DFT results

formula; system; method; remark; ¹⁷O quadrupolar coupling constant C_Q [MHz]
a-InGaZnO₄ at a low density of 5.53 g/cm³; "O atom (bonded to 1 In, 1 Ga and 2 Zn; 3.91 Å from the defect) at an O vacancy holding one H (charge -1; as H on metal; the missing O was bonded to 2 In and 1 Ga; nearest metals In at 1.9 Å, Ga at 1.9 Å, In at 2.1 Å, Zn at 3.9 Å and Zn at 3.9 Å)"; HSE06 on r²SCAN geometries; "such values missed their lab check; a learned potential made the glass; metals trap two of the electrons, and in HSE06 such forms are almost never as stable as charge +1; the sign means little, as η is near 1"; -3.10